Calculated properties

Crystal & Space group & System & Theory & Result \\
\hline
Ruddlesden-Popper Sr3Fe2O6 & I4/mmm & temperature: 1600 & PET-OMat & mean linear thermal expansion coefficient from 300 to 1600 K by molecular dynamics with a universal interatomic potential 27.1 ppm/°C; thermal expansion anisotropy (max − min over the cell axes) from 300 K to 1600 K in MD with a universal interatomic potential 5.9 ppm/°C \\
lanthanum cerium neptunium oxide LaCeNp$_2$O$_6$ & No. 6 & temperature: 1600 & PET-OMat, by classical dynamics & mean linear thermal expansion coefficient from 300 to 1600 K by molecular dynamics with a universal interatomic potential 27.7 ppm/°C \\
monoclinic Pm$_2$O$_3$ & - & temperature: 1600 & PET-OMat & mean linear thermal expansion coefficient from 300 to 1600 K by molecular dynamics with a universal interatomic potential 13.7 ppm/°C; thermal expansion anisotropy (max − min over the cell axes) from 300 K to 1600 K in MD with a universal interatomic potential 4.4 ppm/°C \\